Computed values

- bare (0001) face of low quartz (SiO2) terminated by siloxane groups, reaction H2S → SH* + H* (dissociative adsorption), in-plane supercell area of 1.44 nm²: HSE06-D3(BJ)//r²SCAN+rVV10 (remark: one edge is a state of the slab's back) calculated thin-slab band gap including surface states before the reaction 7.71 eV, slab HOMO energy vs. vacuum before reaction -9.71 eV, slab ε_LUMO referenced to the vacuum level (before reaction) -2.00 eV
- the aqueous cleavage of the Si-Cl bond of Si(OSiH3)2(OH)-Cl (a cluster model of SiO2 with leftover Cl) by water, 3 further explicit waters, in pure water, an alternative to the lowest path found, direct path with no adduct: ωB97M-V/C-PCM//B3LYP-D4 (remark: this method missed its lab check) effective activation Gibbs energy at 25 °C (maximum rise above the lowest preceding minimum, reactants included) 47.3 kJ/mol
- monoclinic ZrO2 (P21/c), Li on Zr's site, net spin 1 μB at charge -2 and 0 μB at charge -3: HISS (remark: one charge is never the lowest (negative U); such values missed their lab check) full width at half maximum of the emission band at 0 K for electron capture at charge -2 0.66 eV
- initially bare RuAl(110), after adsorbing 12.0 H per nm², 1.00 nm² cell: r²SCAN+rVV10 (remark: r2SCAN+rVV10's magnetism here may be an artefact) initial-state mean Bader charge of the surface aluminum atoms that go on to bond 1 added H 1.72 e, post-modification mean Bader charge of surface Al bound to 1 added H 2.08 e, pre-modification average Al–Ru back-bond distance (bonds that remain unbroken) at surface Al sites that bind 1 added H 2.574 Å, post-modification average Al–Ru back-bond distance (unbroken bonds) at surface Al sites with 1 added H 2.568 Å
- GaN(0001) with θ(OH) = 0.75 and θ(H2O) = 0.25 per top-layer Ga atom, aniline adsorbed, A = 1.05 nm² per cell: r²SCAN+rVV10 (remark: the polar slab has an unscreened field; the slab has a lower form) μ_cell(after adsorption) − μ_cell(before adsorption), positive for the positive end outward 0.20 e Å, adsorption-energy ZPE correction 0.05 eV, harmonic adsorption entropy at 250 °C and 1 bar -178 J/(mol K)
- 4H-silicon carbide, (O_{i} + O_{i}) complex, 4H polytype, charge -2, atom: Si with 2 O at 1.63 to 1.77 Å and 3 C at 1.88 to 2.00 Å, 1.6 Å from the defect: r²SCAN ΔSCF (remark: such values missed their lab check; the frozen core may make Si's shifts 10 to 20% too large) ΔEB(Si 2p) relative to the same site in the perfect lattice -0.65 eV, Si 2p core-level shift with respect to the site-averaged pristine bulk value -0.63 eV, initial-state term of ΔEB(Si 2p) (defective minus perfect crystal, same site) -0.77 eV, final-state contribution to the Si 2p core-level shift relative to the same site in the perfect crystal 0.12 eV
- a 3-atom Ag cluster on Ru(0001), unreacted with the surface: RPBE (remark: the same calculation in r2SCAN+rVV10 missed its lab check; the heaped form may be barely stable, or a saddle) energy of the heaped or upright form less the flat-lying form 0.97 eV
- amorphous Al2O3 with 7.2 OH per nm², reaction SiMe3Cl → SiMe3* + Cl* (SiMe3Cl = chlorotrimethylsilane), 1.11 nm² cell, gas at 10 Pa: transition-state theory on rev-vdW-DF2//r²SCAN+rVV10 (remark: this method missed its lab check on sticking probabilities; one patch of a glass that a learned potential made; the slab has a lower form; with estimated vibrations) lg(k/s⁻¹) for the reaction starting from the adsorbed state, 250 °C -0.2
- gas-phase reaction GaH3(PMe3) → GaH3 + PMe3: CCSD(T)//PBE0-D3(BJ) DH_298 (bond dissociation enthalpy) 97.2 kJ/mol
- α-cobalt, Sb_{Co} defect: RPBE solute local moment -0.1 μ_B, total magnetization change on defect formation -3.5 μ_B
- Cl-covered Si(001)-2×1, band of the Ge-Cl stretch of Cl bonded to Ge (one mode per cell) at the reacting site before the step GeH4(g) + Cl* → GeH3* + HCl(g) (at a surface Ge atom next to Si), 2.4 nm² cell: PBEsol (remark: not checked against measurements; rough, from few k-points) integrated IR absorption intensity per cell, summed over both in-plane polarisations 16 km/mol
- amorphous InGaZnO_x (In/Ga/Zn molar ratio 5/1/6), Zn atom (bonded to 4 O at 1.91 to 2.34 Å), quenched structure 2, no defects: LAK on r²SCAN geometries (remark: such values missed their lab check; a learned potential made the glass) C_Q (e²qQ/h) of ⁶⁷Zn 32.1 MHz